Crystal, Symmetry, System, experiment, Theory, Result
Ag1 Al1 S1 Se1, R3m, "As at the Se position (As_Se), at a (0001) biaxial strain of +3% (ordered structure's axes), site fraction 1/7", -, LDA, substitution energy 0.85 eV
alpha-quartz SiO2, P3121, "(0001) surface, 9.1 Å film", "SiO2 (quartz, P3121): mean surface energy = 0.78 J/m² (powder)", GGA-PBEsol, γ_surf 2.38 J/m²